[transition-state theory on rev-vdW-DF2//r²SCAN+rVV10] amorphous Si3N4 with 4.3 NH2 and 4.3 NH per nm², carrying the product of Ru(dmbd)(CO)3 → Ru(dmbd)(CO)2* + CO, reaction Ru(dmbd)(CO)2* + H2 → Ru(dmbd)(CO)(H2)* + CO (with the co-reactant's H-H bond parted), cell footprint 1.16 nm², gas pressure set to 10 Pa (remark: not checked against measurements; its edge-sharing tetrahedra may be unusually reactive; one patch of a glass that a learned potential made; the ligand could probably leave far faster unaided; the slab has a lower form; with estimated vibrations): log10 of the rate constant of the reaction from the adsorbed state in s⁻¹ (250 °C) = -9.4
[DFT-LDA] polar orthorhombic (Pca21) ZrO2 with Ta on 12.5% of the cation sites and compensating vacancies on 3.12% of the cation sites, stress-free, one quasi-random Zr27Ta4O64 cell, uniform polarization reversal through the tetragonal structure (remark: the same calculation in r2SCAN+rVV10 missed its lab check; real films switch at far lower fields): intrinsic coercive field from the path's steepest slope (forward) = 8.3 MV/cm, intrinsic coercive field from the path's steepest slope (backward) = 11.2 MV/cm
[r²SCAN+rVV10] Hf(NEtMe)4 adsorbed on Si(100)-(2×1), with one H on each dimer atom, not dissociated, surface concentration 0.42E14 cm-2: net Bader charge on the adsorbate = -0.01 e, vacuum level shift on adsorption = -0.13 eV
[rev-vdW-DF2 on r²SCAN+rVV10 geometries] bond-switch-generated a-SiO2 of normal density, one CH4 molecule, passing through a ring of 7 Si and 7 O at one periodic cell's bottleneck, centred 2.23 Å from the nearest atom of the undisturbed structure, closest contact 1.95 Å between H of the gas and O of the glass (remark: not checked against measurements; the glass is a bond-switching model): barrier to permeation (highest point of the easiest path through the glass, relative to the free gas) = 1.44 eV, barrier to diffusion (highest point of the easiest path through the glass, relative to the lowest site) = 1.58 eV